First-principles data

* CdZnS2 (space group R3m), (11-20) surface, 4.0 Å film: GGA-PBE surface energy 0.26 J/m²
* Al5GaN6, (10-10) slab, film thickness ca. 9 Å, Miller–Bravais indices {11-20} in the underlying hexagonal lattice: HSE06@PBE calculated Eg (direct) 4.114 eV